Calculated properties

ZrMo2SiC4 (P3m1) by DFT (r2SCAN) => mean atomic volume 13 A^3/atom